antipolar Pbca phase of ZrO2 with Al substituted on 12.5% of the cation sites and 3.12% of the O sites vacant for charge compensation, Zr28Al4O62 SQS supercell, one configuration, matched to the polar phase's (001) plane at -2% biaxial strain, own lowest-energy orientation by DFT-r2SCAN (remark: not checked against measurements) -> shortest edge of the pseudocubic cell 4.936 Å, middle edge of the pseudocubic cell 5.162 Å, longest edge of the pseudocubic cell 5.206 Å
antipolar Pbca phase of ZrO2 with Mg substituted on 6.25% of the cation sites and 3.12% of the O sites vacant for charge compensation, Zr30Mg2O62 SQS supercell, one configuration, matched to the polar phase's (111) plane at 0% biaxial strain, own lowest-energy orientation by r²SCAN+rVV10 (remark: not checked against measurements) -> shortest edge of the pseudocubic cell 5.052 Å, middle edge of the pseudocubic cell 5.118 Å, longest edge of the pseudocubic cell 5.236 Å
HfO2, tetragonal, S.G. P42/nmc, cation sites 6.25% La and 6.25% V, fully relaxed, single Hf28La2V2O64 SQS by DFT-HSE06 (remark: not checked against measurements; the tetragonal cell is distorted, and is tetragonal only on average) -> shortest edge of the pseudocubic cell 5.095 Å, middle edge of the pseudocubic cell 5.118 Å, longest edge of the pseudocubic cell 5.235 Å
antipolar Pbca phase of HfO2 with Lu substituted on 6.25% of the cation sites and 1.56% of the O sites vacant for charge compensation, Hf30Lu2O63 SQS supercell, one configuration, matched to the polar phase's (111) plane at 0% biaxial strain, own lowest-energy orientation by DFT-r2SCAN (remark: not checked against measurements) -> shortest edge of the pseudocubic cell 5.022 Å, middle edge of the pseudocubic cell 5.091 Å, longest edge of the pseudocubic cell 5.240 Å
tetragonal (P42/nmc) Hf0.75Zr0.25O2 with Ti on 6.25% of the cation sites, stress-free, one quasi-random Hf23Zr7Ti2O64 cell by DFT-r2SCAN (remark: not checked against measurements) -> shortest edge of the pseudocubic cell 5.062 Å, middle edge of the pseudocubic cell 5.065 Å, longest edge of the pseudocubic cell 5.220 Å
antipolar Pbca phase of ZrO2 with Be substituted on 3.12% of the cation sites and 1.56% of the O sites vacant for charge compensation, Zr31BeO63 SQS supercell, one configuration, matched to the polar phase's (001) plane at 0% biaxial strain, own lowest-energy orientation by DFT-r2SCAN (remark: not checked against measurements) -> shortest edge of the pseudocubic cell 5.036 Å, middle edge of the pseudocubic cell 5.089 Å, longest edge of the pseudocubic cell 5.286 Å
Ge,Ce co-doped antipolar orthorhombic Pbca ZrO2 with 3.12% Ge and 3.12% Ce on the cation sites, fully relaxed, single Zr30GeCeO64 SQS by DFT (LDA) (remark: not checked against measurements) -> shortest edge of the pseudocubic cell 4.996 Å, middle edge of the pseudocubic cell 5.036 Å, longest edge of the pseudocubic cell 5.206 Å
polar o-Hf0.5Zr0.5O2 with 12.5% of the cations replaced by Y and 3.12% of the O sites left vacant as compensation, Hf14Zr14Y4O62 SQS supercell, one configuration, matched to the polar phase's (001) plane at 0% biaxial strain, own lowest-energy orientation by DFT (LDA) (remark: not checked against measurements) -> shortest edge of the pseudocubic cell 5.036 Å, middle edge of the pseudocubic cell 5.078 Å, longest edge of the pseudocubic cell 5.195 Å
Sn-doped antipolar orthorhombic Pbca ZrO2 with 6.25% of the cation sites occupied by Sn, Zr30Sn2O64 SQS supercell, one configuration, matched to the polar phase's (111) plane at 0% biaxial strain, own lowest-energy orientation by DFT (LDA) (remark: not checked against measurements) -> shortest edge of the pseudocubic cell 4.996 Å, middle edge of the pseudocubic cell 5.033 Å, longest edge of the pseudocubic cell 5.212 Å
vacancy-compensated P42/nmc ZrO2 with 6.25 cation% Al and 1.56% of the O sites empty (dopants filling adjacent cation layers in sequence, layer normal along c of the polar phase), unstrained Zr30Al2O63 supercell by DFT (LDA) (remark: not checked against measurements) -> shortest edge of the pseudocubic cell 5.013 Å, middle edge of the pseudocubic cell 5.023 Å, longest edge of the pseudocubic cell 5.095 Å
polar orthorhombic (Pca21) ZrO2 with Sr on 6.25% of the cation sites and compensating vacancies on 3.12% of the O sites, clamped to the polar phase's (001) plane at -2% biaxial strain, in its own lowest orientation, one quasi-random Zr30Sr2O62 cell by DFT-PBEsol (remark: not checked against measurements) -> shortest edge of the pseudocubic cell 4.955 Å, middle edge of the pseudocubic cell 5.173 Å, longest edge of the pseudocubic cell 5.306 Å
t-ZrO2 (space group P42/nmc) with 3.12% Mg on cation sites, 1.56% compensating V_O and 1.56% uncompensated V_O, each per O site, fully relaxed, single Zr31MgO62 SQS by DFT-PBEsol (remark: not checked against measurements) -> shortest edge of the pseudocubic cell 5.065 Å, middle edge of the pseudocubic cell 5.065 Å, longest edge of the pseudocubic cell 5.162 Å
La-doped Pbcn HfO2 (6.25 cat.% La) with compensating O vacancies on 1.56% of O sites, Hf30La2O63 SQS supercell, one configuration, matched to the polar phase's (111) plane at +2% biaxial strain, own lowest-energy orientation by DFT-PBEsol (remark: not checked against measurements) -> shortest edge of the pseudocubic cell 5.048 Å, middle edge of the pseudocubic cell 5.216 Å, longest edge of the pseudocubic cell 5.514 Å
nitrogen-doped t-Hf0.5Zr0.5O2 (P42/nmc), anion-site dopant fraction 3.12%, compensating oxygen-vacancy fraction 1.56% of O sites, Hf16Zr16O61N2 SQS supercell, one configuration, matched to the polar phase's (111) plane at 0% biaxial strain, own lowest-energy orientation by DFT-PBEsol (remark: not checked against measurements) -> shortest edge of the pseudocubic cell 5.066 Å, middle edge of the pseudocubic cell 5.076 Å, longest edge of the pseudocubic cell 5.156 Å
antipolar Pbca phase of Hf0.5Zr0.5O2 with Sr substituted on 3.12% of the cation sites and 1.56% of the O sites vacant for charge compensation, Zr16Hf15SrO63 SQS supercell, one configuration, matched to the polar phase's (001) plane at +2% biaxial strain, own lowest-energy orientation by DFT (LDA) (remark: not checked against measurements) -> shortest edge of the pseudocubic cell 4.902 Å, middle edge of the pseudocubic cell 5.103 Å, longest edge of the pseudocubic cell 5.311 Å
polar o-Hf0.5Zr0.5O2 with 3.12% of the cations replaced by Be and 1.56% of the O sites left vacant as compensation, Zr16Hf15BeO63 SQS supercell, one configuration, matched to the polar phase's (111) plane at 0% biaxial strain, own lowest-energy orientation by DFT (LDA) (remark: not checked against measurements) -> shortest edge of the pseudocubic cell 5.002 Å, middle edge of the pseudocubic cell 5.026 Å, longest edge of the pseudocubic cell 5.192 Å
monoclinic (P21/c) Hf0.5Zr0.5O2 with Se on 1.56% of the anion sites, stress-free, one quasi-random Hf16Zr16O63Se cell by DFT (LDA) (remark: not checked against measurements) -> shortest edge of the pseudocubic cell 5.078 Å, middle edge of the pseudocubic cell 5.200 Å, longest edge of the pseudocubic cell 5.201 Å
aluminum- and fluorine-doped tetragonal Hf0.5Zr0.5O2 (space group P42/nmc) with Al on 6.25% of the cation sites and F on 3.12% of the anion sites, fully relaxed, single Hf15Zr15Al2O62F2 SQS by DFT-HSE06 (remark: not checked against measurements; the tetragonal cell is distorted, and is tetragonal only on average) -> shortest edge of the pseudocubic cell 5.053 Å, middle edge of the pseudocubic cell 5.064 Å, longest edge of the pseudocubic cell 5.212 Å
ferroelectric Pca21-phase HfO2 with uncompensated V_O (3.12% of O sites), epitaxially constrained to the polar phase's 0% biaxially strained (111) plane, in its own most stable orientation, Hf32O62 cell by DFT-r2SCAN (remark: not checked against measurements) -> shortest edge of the pseudocubic cell 5.028 Å, middle edge of the pseudocubic cell 5.041 Å, longest edge of the pseudocubic cell 5.243 Å
antipolar orthorhombic (Pbca) ZrO2 with Er on 6.25% of the cation sites and compensating vacancies on 1.56% of the O sites, clamped to the polar phase's (111) plane at +2% biaxial strain, in its own lowest orientation, one quasi-random Zr30Er2O63 cell by DFT-r2SCAN (remark: not checked against measurements) -> shortest edge of the pseudocubic cell 5.112 Å, middle edge of the pseudocubic cell 5.165 Å, longest edge of the pseudocubic cell 5.317 Å
polar orthorhombic (Pca21) HfO2 with Al on 6.25% of the cation sites and Nb on 6.25% of the cation sites, Hf28Al2Nb2O64 SQS supercell, one configuration, matched to the polar phase's (001) plane at +2% biaxial strain, own lowest-energy orientation by DFT (LDA) (remark: not checked against measurements) -> shortest edge of the pseudocubic cell 4.885 Å, middle edge of the pseudocubic cell 5.040 Å, longest edge of the pseudocubic cell 5.282 Å
Pbcn-phase HfO2 with Sr and Ta substituting 3.12% and 6.25% of the cations, respectively, fully relaxed, single Hf29Ta2SrO64 SQS by DFT-r2SCAN (remark: not checked against measurements) -> shortest edge of the pseudocubic cell 4.912 Å, middle edge of the pseudocubic cell 5.231 Å, longest edge of the pseudocubic cell 5.755 Å
Ge,Ti co-doped antipolar orthorhombic Pbca Hf0.5Zr0.5O2 with 3.12% Ge and 3.12% Ti on the cation sites, fully relaxed, single Hf15Zr15GeTiO64 SQS by DFT-r2SCAN (remark: not checked against measurements) -> shortest edge of the pseudocubic cell 5.012 Å, middle edge of the pseudocubic cell 5.066 Å, longest edge of the pseudocubic cell 5.225 Å
polar o-HfO2 with 3.12% of the cations replaced by Mg and 1.56% of the O sites left vacant as compensation, Hf31MgO63 SQS supercell, one configuration, matched to the polar phase's (001) plane at +2% biaxial strain, own lowest-energy orientation by DFT-PBEsol (remark: not checked against measurements) -> shortest edge of the pseudocubic cell 4.960 Å, middle edge of the pseudocubic cell 5.116 Å, longest edge of the pseudocubic cell 5.325 Å
antipolar Pbca phase of HfO2 with La substituted on 12.5% of the cation sites and 3.12% of the O sites vacant for charge compensation, Hf28La4O62 SQS supercell, one configuration, matched to the polar phase's (001) plane at +2% biaxial strain, own lowest-energy orientation by DFT (LDA) (remark: not checked against measurements) -> shortest edge of the pseudocubic cell 4.951 Å, middle edge of the pseudocubic cell 5.150 Å, longest edge of the pseudocubic cell 5.315 Å
Sn-doped Pbcn HfO2 (6.25 cat.% Sn), Hf30Sn2O64 SQS supercell, one configuration, matched to the polar phase's (001) plane at 0% biaxial strain, own lowest-energy orientation by r²SCAN+rVV10 (remark: not checked against measurements) -> shortest edge of the pseudocubic cell 5.015 Å, middle edge of the pseudocubic cell 5.235 Å, longest edge of the pseudocubic cell 5.611 Å
polar o-Hf0.5Zr0.5O2 with 12.5% of the cations replaced by Sc and 3.12% of the O sites left vacant as compensation, Hf14Zr14Sc4O62 SQS supercell, one configuration, matched to the polar phase's (001) plane at -2% biaxial strain, own lowest-energy orientation by DFT-PBEsol (remark: not checked against measurements) -> shortest edge of the pseudocubic cell 4.937 Å, middle edge of the pseudocubic cell 5.105 Å, longest edge of the pseudocubic cell 5.245 Å
antipolar orthorhombic (Pbca) HfO2, clamped to the polar phase's (101) plane at +3% biaxial strain, in its own lowest orientation by DFT-r2SCAN (remark: not checked against measurements) -> shortest edge of the pseudocubic cell 5.101 Å, middle edge of the pseudocubic cell 5.150 Å, longest edge of the pseudocubic cell 5.181 Å
antipolar Pbca phase of Hf0.5Zr0.5O2 with Ba substituted on 3.12% of the cation sites and 1.56% of the O sites vacant for charge compensation, Zr16Hf15BaO63 SQS supercell, one configuration, matched to the polar phase's (001) plane at +2% biaxial strain, own lowest-energy orientation by DFT (LDA) (remark: not checked against measurements) -> shortest edge of the pseudocubic cell 4.902 Å, middle edge of the pseudocubic cell 5.099 Å, longest edge of the pseudocubic cell 5.321 Å
antipolar orthorhombic (Pbca) ZrO2 with Y on 3.12% of the cation sites, Gd on 3.12% of the cation sites and compensating vacancies on 1.56% of the O sites, stress-free, one quasi-random Zr30YGdO63 cell by DFT-r2SCAN (remark: not checked against measurements) -> shortest edge of the pseudocubic cell 5.063 Å, middle edge of the pseudocubic cell 5.128 Å, longest edge of the pseudocubic cell 5.283 Å
antipolar orthorhombic (Pbca) Hf0.5Zr0.5O2 with Ba on 6.25% of the cation sites and Nb on 12.5% of the cation sites, stress-free, one quasi-random Hf13Zr13Nb4Ba2O64 cell by DFT-r2SCAN (remark: not checked against measurements) -> shortest edge of the pseudocubic cell 5.057 Å, middle edge of the pseudocubic cell 5.118 Å, longest edge of the pseudocubic cell 5.285 Å
polar o-ZrO2 with 12.5% of the cations replaced by La and 3.12% of the O sites left vacant as compensation, Zr28La4O62 SQS supercell, one configuration, matched to the polar phase's (001) plane at 0% biaxial strain, own lowest-energy orientation by DFT-r2SCAN (remark: not checked against measurements; the best-oriented polar phase is strongly distorted) -> shortest edge of the pseudocubic cell 5.150 Å, middle edge of the pseudocubic cell 5.208 Å, longest edge of the pseudocubic cell 5.296 Å